Simulation summary

Sc5BiSiSe3S2 (Cm) / DFT (PBEsol) / mean density of states in a window of roughly ±0.4 eV centred on EF: 0.413 states/eV per atom
AlB2-type yttrium diboride (#191) / DFT-LDA / mean density of states in a window of roughly ±0.4 eV centred on EF: 0.357 states/eV per atom
trigonal V2Sn3SSe9 (#156), on the lattice of Ta2Sn3SSe9 / r2SCAN+rVV10 / mean density of states in a window of roughly ±0.4 eV centred on EF: 0.366 states/eV per atom / spin polarization near EF: 67.76 % / maximum local spin moment: 1.504 μB
La5Ga2Sn (I4/mcm) / r2SCAN meta-GGA / mean density of states in a window of roughly ±0.4 eV centred on EF: 0.973 states/eV per atom
hexagonal niobium disulphide (#187) / GFN1-xTB (tight binding) (remark: doubtful: it relaxed to a cell whose proportions differ from the given one's by over 8%) / mean density of states in a window of roughly ±0.4 eV centred on EF: 1.008 states/eV per atom
orthorhombic Mn2IrCo2CuAl2 (#23) / vdW-DF2 / mean density of states in a window of roughly ±0.4 eV centred on EF: 0.593 states/eV per atom / spin polarization near EF: 23.57 % / maximum local spin moment: 2.874 μB
Sc6Zn6SnSi2 (C2/m) / DFT (PBEsol) / mean density of states in a window of roughly ±0.4 eV centred on EF: 0.683 states/eV per atom
orthorhombic RuPtAl2 (#42) / DFT (PBEsol) / mean density of states in a window of roughly ±0.4 eV centred on EF: 0.245 states/eV per atom / energy relative to the P4/mmm ordering with 67% unlike pairs: 28.64 meV atom⁻¹
ZrTi5S8 (Cmmm), +3% uniaxial strain along [001], other dimensions held / optB88-vdW / mean density of states in a window of roughly ±0.4 eV centred on EF: 0.796 states/eV per atom
cubic PrAg7O12 (#204), +0.75% uniaxial strain along [110] / MS-PBEl / mean density of states in a window of roughly ±0.4 eV centred on EF: 0.302 states/eV per atom
cubic gallium antimonide (#205), +0.8% biaxial strain in the (111) plane / MS1 / mean density of states in a window of roughly ±0.4 eV centred on EF: 0.178 states/eV per atom
triclinic C12H12Br4CuN2 (#2), +0.8% biaxial strain in the (100) plane / rVV10 (remark: doubtful: a missing or small moment may come from starting with too little spin, or none) / mean density of states in a window of roughly ±0.4 eV centred on EF: 0.086 states/eV per atom